Q: What does r2SCAN+rVV10 with HSE06 band edges give for the bcc Nb(110)/C-type Lu<sub>2</sub>O<sub>3</sub>(110) interface (remark: this method failed a lab check: a barrier's change between two metals on one substrate)?
A: The electron barrier is 1.42 eV and the hole barrier is 4.30 eV.

Task: estimate the r2SCAN+rVV10 result for Fm-3m Al(111) on Fm-3m ZrO2(111).
Answer: shortest distance across 1.89 Å and interface dipole 0.276 eV